Computed values

r²SCAN+rVV10 predicts that a surface O atom (bonded to 3 Ru, and to Zr of the adsorbate; 0.1 Å above the adsorbate-free surface's top heavy atom) beside intact adsorbed ZrCp(NMe2)3 on (0001) face of ruthenium with 25% of its hcp hollows filled by oxygen in a 2×2 superstructure (coverage 0.99 × 10¹⁴ cm⁻²) has a shortest bond length O-Ru of 2.03 Å, a longest bond length O-Ru of 2.11 Å and a bond length O-Zr (to the adsorbate) of 2.20 Å. r²SCAN+rVV10 gives the 180° ferroelectric domain wall parallel to (010) in the polar orthorhombic (Pca2_1) phase of HfO2 (with the tetragonal pattern reversed and the polar layers in register, which is locally Pbca, strained across the polar axis by 0% along a and +3% along b) (remark: not checked against measurements) a wall energy of -11 mJ/m², a barrier for the whole wall to move one step (with oxygen crossing the cation plane) of 261.7 mJ/m², a field that removes the barrier for the whole wall to move at 0 K (with oxygen crossing the cation plane) of 17 MV/cm, a change in polarization across the wall (with oxygen crossing the cation plane) of 137.2 μC/cm² and an expansion across the wall of -2 pm. LAK on r²SCAN geometries predicts that a Ga atom (bonded to 4 O at 1.85 to 1.88 Å) (the lower in coupling of 2 such) in amorphous In-Ga-Zn oxide (In:Ga:Zn = 1:3:2) (defect-free, quenched sample 7) (remark: such values missed their lab check; a learned potential made the glass) has a quadrupole coupling C_Q of ⁷¹Ga of -14.7 MHz. r2SCAN predicts that Si in place of Ni at the Σ = 5 (310) symmetric tilt grain boundary (tilt axis [001]) in fluorite NiSi2 (interface area per antisite atom A = 0.92 nm²) (remark: not checked against measurements) has a segregation energy from a substitutional site in bulk NiSi2 (negative if bound) (most stable site) of -1.60 eV. ωB97M-V/SMD//B3LYP-D4 predicts that the aqueous cleavage of the Si-Si bond of SiF-Si at a corner of a ten-atom cage cut from silicon and capped with H, as on a (111) face (a cluster model of silicon) by HF (associative pathway, 3 additional explicit waters, etchant concentration 1 mol/L) (remark: this method missed its lab check) has a Gibbs energy of the reactant complex relative to the separated reactants (25 °C) of 27.6 kJ/mol, a Gibbs energy of the first transition state relative to the separated reactants (Si-F forms and 2 H transfers, 25 °C) of 54.3 kJ/mol, a Gibbs energy of the first intermediate relative to the separated reactants (adduct, 25 °C) of 50.6 kJ/mol, a Gibbs energy of the second intermediate relative to the separated reactants (with the bond broken and a new group on the center, 25 °C) of 87.7 kJ/mol, a Gibbs energy of the third transition state relative to the separated reactants (H transfer, 25 °C) of 100.1 kJ/mol and a Gibbs energy of the product complex relative to the separated reactants (25 °C) of -55.3 kJ/mol. HSE06 predicts that substitutional iridium on the silicon site in β-silicon nitride in P63/m (remark: spin-orbit coupling matters here, and is left out; less sure for a partly filled d or f shell; the host's gap may be too narrow) has a transition level above valence band (-3/-4) of 4.03 eV and a transition level below conduction band (-3/-4) of 1.73 eV. harmonic transition-state theory on optB88-vdW//rev-vdW-DF2 gives the dissociation of MoOCl4* into MoCl4* and O* on the Si-terminated (112) surface of tetragonal MoSi2 precovered with 12.1 O atoms/nm² (1.24 nm² surface supercell) (remark: the same calculation in rev-vdW-DF2 missed its lab check on clean surfaces' barriers; the layer has a lower arrangement that the search missed; the barrier may be too high, as the path starts above the reactants' lowest state; the surface itself rearranges; may include a further rebuilding of the surface; may be too fast, as any rise to the separated fragments isn't counted) a log10 of the reaction probability per collision from the gas (300 °C, if the layer doesn't block it) of -8.7. r²SCAN + transition-state theory predicts that H at an interstitial site in amorphous Ga-Zn oxide (Ga:Zn = 1:5 at. ratio) (150-atom supercell, sample 4) (remark: a learned potential made the glass; the activation energy is too high, to judge by measurements) has an activation energy of the defect's diffusivity (charge +1, 100 to 400 °C) of 1.02 eV and a log10 of the diffusivity's Arrhenius prefactor in cm²/s (charge +1, 100 to 400 °C) of -1.4.